Computed values

orthorhombic lead dichloride, 2 GPa; DFT (r2SCAN); longest distance from Pb to its first shell of neighbours 3.033 Å; change in volume -5.699 %
ordered PbGe0.25Sn0.75 in Amm2, -1.6% biaxial strain parallel to (010); DFT (r2SCAN); longest distance from Pb to its first shell of neighbours 2.980 Å; strain normal to the (010) plane 1.209 %
Pb3CdSSe3 in Imm2; r²SCAN+rVV10; longest distance from Pb to its first shell of neighbours 3.038 Å
ordered PbS0.25Te0.75 in C2/m, +1.5% uniaxial deformation along [010]; DFT (r2SCAN); longest distance from Pb to its first shell of neighbours 3.274 Å; mean transverse strain -0.471 %
SnPb2O4 in P1; r²SCAN+rVV10; longest distance from Pb to its first shell of neighbours 2.255 Å
Pb3SnS4 in Amm2, +0.8% biaxial strain parallel to (001); r²SCAN+rVV10; longest distance from Pb to its first shell of neighbours 3.009 Å; strain normal to the (001) plane -0.400 %
ZnPbSn2P3Sb in P1, -0.5% biaxial strain in the (100) plane; DFT (r2SCAN); longest distance from Pb to its first shell of neighbours 2.970 Å; strain normal to the (100) plane 0.676 %
Pb5SnS2Te4 in Pm, -2.4% biaxial strain parallel to (100); DFT (r2SCAN); longest distance from Pb to its first shell of neighbours 3.515 Å; strain normal to the (100) plane 3.181 %
Sr2SnPbSi in Pm, +1.2% biaxial strain parallel to (010); DFT (r2SCAN); longest distance from Pb to its first shell of neighbours 2.718 Å; strain normal to the (010) plane -0.503 %
ordered PbCdS1.5Te0.5 in Pm, +4.5% uniaxial deformation along [010]; DFT (r2SCAN); longest distance from Pb to its first shell of neighbours 3.121 Å; mean transverse strain -1.402 %
BaPb2F6 in Immm, 5 GPa; DFT (r2SCAN); longest distance from Pb to its first shell of neighbours 2.534 Å; change in volume -5.894 %
PbO in Imm2, +0.8% biaxial strain in the (001) plane; DFT (r2SCAN); longest distance from Pb to its first shell of neighbours 2.684 Å; strain normal to the (001) plane -1.209 %
dilead trioxide in P2_1/c, 16 GPa; DFT (r2SCAN); longest distance from Pb to its first shell of neighbours 2.760 Å; change in volume -12.20 %
Pb7Sn3 in C2/m, -2% biaxial strain in the (001) plane; DFT-PBEsol; longest distance from Pb to its first shell of neighbours 3.572 Å; strain normal to the (001) plane 2.716 %
Ta9Sn2Pb in C2/m, -2.4% biaxial strain parallel to (100); DFT-PBEsol; longest distance from Pb to its first shell of neighbours 3.039 Å
AgPb2Br5 in C2/c, 1 GPa; DFT (r2SCAN); longest distance from Pb to its first shell of neighbours 3.475 Å; change in volume -2.972 %